DFT results

| crystal | symmetry | case | theory | remark | result |
|---|---|---|---|---|---|
| tetragonal Zn<sub>2</sub>NiIr<sub>2</sub>FeTa<sub>2</sub> | P-4m2 | - | PET-OMat-S (machine-learned potential) | - | elastic constant C<sub>44</sub> 113.8 GPa; Poisson's ratio (Voigt–Reuss–Hill average) 0.370; v<sub>L</sub> (polycrystal) 4.535 km/s; shear sound speed (polycrystalline) 2.060 km/s; Debye temperature from elastic constants 285.2 K |
| Lu3NiGa2Mg3 | P-62m | - | PET-OMat-S (machine-learned potential) | - | elastic constant C<sub>44</sub> 59.62 GPa; Poisson's ratio (Voigt–Reuss–Hill average) 0.280; v<sub>L</sub> (polycrystal) 3.922 km/s; shear sound speed (polycrystalline) 2.168 km/s; Debye temperature from elastic constants 261.5 K |
| tetragonal Cd<sub>2</sub>Zn<sub>4</sub>NiFe | P4/mmm | - | MACE-MPA-0 (machine-learned potential) | - | elastic constant C<sub>44</sub> 48.31 GPa; Poisson's ratio (Voigt–Reuss–Hill average) 0.331; v<sub>L</sub> (polycrystal) 4.209 km/s; shear sound speed (polycrystalline) 2.115 km/s; Debye temperature from elastic constants 285.9 K |
| hexagonal ScYCSe | P6<sub>3</sub>mc | - | PET-OMAD-S (machine-learned potential) | - | elastic constant C<sub>44</sub> 82.14 GPa; Poisson's ratio (Voigt–Reuss–Hill average) 0.218; v<sub>L</sub> (polycrystal) 6.254 km/s; shear sound speed (polycrystalline) 3.754 km/s; Debye temperature from elastic constants 474.1 K |
| trigonal ZnCd<sub>2</sub>Te<sub>3</sub> | P3m1 | - | Stillinger-Weber (force field) | - | elastic constant C<sub>44</sub> 16.96 GPa; Poisson's ratio (Voigt–Reuss–Hill average) 0.311; v<sub>L</sub> (polycrystal) 3.554 km/s; shear sound speed (polycrystalline) 1.862 km/s; Debye temperature from elastic constants 195.4 K |
| hexagonal NbYCN | P-6m2 | - | PET-MAD-S 1.6 (machine-learned potential) | - | elastic constant C<sub>44</sub> 125.6 GPa; Poisson's ratio (Voigt–Reuss–Hill average) 0.227; v<sub>L</sub> (polycrystal) 7.470 km/s; shear sound speed (polycrystalline) 4.442 km/s; Debye temperature from elastic constants 625.8 K |
| TiFe5 | F-43m | - | r2SCAN meta-GGA | doubtful | elastic constant C<sub>44</sub> 104.0 GPa; largest local spin magnetic moment μ<sub>spin</sub> 3.115 Bohr magnetons; Poisson's ratio (Voigt–Reuss–Hill average) 0.250; v<sub>L</sub> (polycrystal) 6.316 km/s; shear sound speed (polycrystalline) 3.648 km/s; Debye temperature from elastic constants 515.7 K |
| Nb2MoWS10 | P-4m2 | - | PET-OMAD-S (machine-learned potential) | - | elastic constant C<sub>44</sub> 18.11 GPa; Poisson's ratio (Voigt–Reuss–Hill average) 0.334; v<sub>L</sub> (polycrystal) 4.511 km/s; shear sound speed (polycrystalline) 2.255 km/s; Debye temperature from elastic constants 259.8 K |
| rhombohedral SnMnInTlI<sub>6</sub> | R3 | - | PET-OMat-S (machine-learned potential) | - | elastic constant C<sub>44</sub> 7.23 GPa; Poisson's ratio (Voigt–Reuss–Hill average) 0.346; v<sub>L</sub> (polycrystal) 2.224 km/s; shear sound speed (polycrystalline) 1.079 km/s; Debye temperature from elastic constants 104.1 K |
| Rh8Ge | I4/mmm | - | PET-OMat-S (machine-learned potential) | - | elastic constant C<sub>44</sub> 119.3 GPa; Poisson's ratio (Voigt–Reuss–Hill average) 0.323; v<sub>L</sub> (polycrystal) 5.475 km/s; shear sound speed (polycrystalline) 2.799 km/s; Debye temperature from elastic constants 386.1 K |
| cubic IrGe<sub>2</sub> | Fm-3m | - | vdW-DF2 | - | elastic constant C<sub>44</sub> 18.67 GPa; Poisson's ratio (Voigt–Reuss–Hill average) 0.419; v<sub>L</sub> (polycrystal) 3.837 km/s; shear sound speed (polycrystalline) 1.434 km/s; Debye temperature from elastic constants 179.3 K |
| tetragonal Pd<sub>5</sub>Pt<sub>2</sub>Cr<sub>3</sub> | P4/mmm | - | PET-OMat-S (machine-learned potential) | - | elastic constant C<sub>44</sub> 102.3 GPa; Poisson's ratio (Voigt–Reuss–Hill average) 0.282; v<sub>L</sub> (polycrystal) 4.608 km/s; shear sound speed (polycrystalline) 2.538 km/s; Debye temperature from elastic constants 347.6 K |
| trigonal Zn<sub>3</sub>Hg<sub>3</sub>SSe<sub>5</sub> | P3m1 | - | DFT (PBEsol) | - | elastic constant C<sub>44</sub> 16.28 GPa; Poisson's ratio (Voigt–Reuss–Hill average) 0.352; v<sub>L</sub> (polycrystal) 3.495 km/s; shear sound speed (polycrystalline) 1.669 km/s; Debye temperature from elastic constants 191.0 K |
| trigonal Cd<sub>2</sub>Pd<sub>4</sub>Mg<sub>3</sub> | P-3m1 | - | MACE-MPA-0 (machine-learned potential) | - | elastic constant C<sub>44</sub> 21.50 GPa; Poisson's ratio (Voigt–Reuss–Hill average) 0.376; v<sub>L</sub> (polycrystal) 3.783 km/s; shear sound speed (polycrystalline) 1.687 km/s; Debye temperature from elastic constants 218.5 K |
| LuCr2AlO6 | R3 | on the lattice of ScCr2AlO6 | HSE06 hybrid DFT | - | elastic constant C<sub>44</sub> 132.8 GPa; largest local spin magnetic moment μ<sub>spin</sub> 2.584 Bohr magnetons; Poisson's ratio (Voigt–Reuss–Hill average) 0.307; v<sub>L</sub> (polycrystal) 7.726 km/s; shear sound speed (polycrystalline) 4.077 km/s; Debye temperature from elastic constants 633.7 K |
| tetragonal Pt<sub>3</sub>CoFe<sub>4</sub> | P4/mmm | - | EAM (force field) | - | elastic constant C<sub>44</sub> 95.18 GPa; Poisson's ratio (Voigt–Reuss–Hill average) 0.389; v<sub>L</sub> (polycrystal) 3.819 km/s; shear sound speed (polycrystalline) 1.629 km/s; Debye temperature from elastic constants 237.0 K |
| rhombohedral Co<sub>3</sub>RuNb<sub>2</sub> | R-3m | - | MACE-MPA-0 (machine-learned potential) | - | elastic constant C<sub>44</sub> 76.17 GPa; Poisson's ratio (Voigt–Reuss–Hill average) 0.364; v<sub>L</sub> (polycrystal) 6.132 km/s; shear sound speed (polycrystalline) 2.833 km/s; Debye temperature from elastic constants 399.8 K |
| trigonal InWO<sub>4</sub> | P-3m1 | - | PET-OMat-S (machine-learned potential) | - | elastic constant C<sub>44</sub> 8.52 GPa; Poisson's ratio (Voigt–Reuss–Hill average) 0.303; v<sub>L</sub> (polycrystal) 3.047 km/s; shear sound speed (polycrystalline) 1.619 km/s; Debye temperature from elastic constants 200.5 K |
| tetragonal In<sub>2</sub>CaSb | P4/mmm | in the CaIn<sub>2</sub>Bi lattice | PET-MAD-S 1.6 (machine-learned potential) | - | elastic constant C<sub>44</sub> 12.58 GPa; Poisson's ratio (Voigt–Reuss–Hill average) 0.308; v<sub>L</sub> (polycrystal) 3.068 km/s; shear sound speed (polycrystalline) 1.615 km/s; Debye temperature from elastic constants 177.1 K |
| trigonal SnGa<sub>2</sub>Rh<sub>2</sub> | P-3m1 | - | DFT (PBEsol) | - | elastic constant C<sub>44</sub> 21.62 GPa; Poisson's ratio (Voigt–Reuss–Hill average) 0.371; v<sub>L</sub> (polycrystal) 4.533 km/s; shear sound speed (polycrystalline) 2.052 km/s; Debye temperature from elastic constants 268.9 K |
| tetragonal Ru<sub>3</sub>Ti | I4/mmm | - | HSE06 hybrid DFT | - | elastic constant C<sub>44</sub> 153.8 GPa; Poisson's ratio (Voigt–Reuss–Hill average) 0.320; v<sub>L</sub> (polycrystal) 6.435 km/s; shear sound speed (polycrystalline) 3.310 km/s; Debye temperature from elastic constants 460.1 K |
| tetragonal Cu<sub>8</sub>Ta | I4/mmm | - | EAM (force field) | - | elastic constant C<sub>44</sub> 83.26 GPa; Poisson's ratio (Voigt–Reuss–Hill average) 0.307; v<sub>L</sub> (polycrystal) 4.137 km/s; shear sound speed (polycrystalline) 2.182 km/s; Debye temperature from elastic constants 315.8 K |
| Ca5Au4Al | P4/mmm | - | SevenNet-0 (machine-learned potential) | - | elastic constant C<sub>44</sub> 18.89 GPa; Poisson's ratio (Voigt–Reuss–Hill average) 0.342; v<sub>L</sub> (polycrystal) 3.107 km/s; shear sound speed (polycrystalline) 1.522 km/s; Debye temperature from elastic constants 174.6 K |
| hexagonal Ni<sub>3</sub>W | P6<sub>3</sub>/mmc | - | PET-OMat-S (machine-learned potential) | - | elastic constant C<sub>44</sub> 72.72 GPa; Poisson's ratio (Voigt–Reuss–Hill average) 0.336; v<sub>L</sub> (polycrystal) 5.364 km/s; shear sound speed (polycrystalline) 2.664 km/s; Debye temperature from elastic constants 389.8 K |